First-principles data

According to r2SCAN+SOC, In2GaZnAu4Ba2 (space group C222) (+2% biaxial strain in the (001) plane) (remark: doubtful) has a mean density of states in a window of roughly ±0.2 eV centred on E_F of 0.512 states/eV per atom.
At the DD-r2SCANH level, Cs2HgSnSe4 (space group I-4) shows a calculated band-gap energy of 2.2 eV.
According to HSE12s, RuN2 (space group Pnnm) (+3% uniaxial strain along [001]) has a mean atomic volume of 9 Å^3/atom.
At the PBEsol level, VKOBr3Cl (space group P1) (+0.75% biaxial strain in the (001) plane) (remark: doubtful) shows an ε(0) of 9.
At the PET-OMat-S (machine-learned potential) level, ordered W0.5Mo0.5Si1.25Ge0.75 (space group I4mm) shows a bulk modulus K of 188 GPa.
According to r2SCAN, TiNbNi8Ga2 (space group P-1) has an ω_max(Γ) of the simulation cell of 331.0 cm-1 and a mixing energy relative to TiNi4Ga and NbNi4Ga in the C2/m structure of -0.492 meV per atom.
According to SevenNet-0 (machine-learned potential), CrO (space group P42/mmc) (remark: not the ground state) has a mean atomic volume of 13 Å^3/atom.
According to r2SCAN, ordered Sn0.6Ge0.4 (space group R3m) has a lattice parameter a of 4.409 angstrom, a cell length c of 53.73 angstrom, a D_calc of 5.522 g/cm^3, an average distance from each atom to its closest neighbor of 2.636 angstrom and a mean Ge–neighbor distance (4 nearest neighbors) of 2.650 angstrom.